Simulation summary

Task: estimate the LDA result for CuInP2S6 (Cc).
Answer: total magnetic moment per atom 0.00 μB per atom